Calculated properties

| Compound | Space group | System | Functional | Electronic DOS in a window of about ±0.2 eV centered on the Fermi energy [states/eV per atom] |
|---|---|---|---|---|
| Co3Al4 | C2/m, No. 12 | (001) face, film 13.5 angstroms in thickness | PW91 | 0.970 |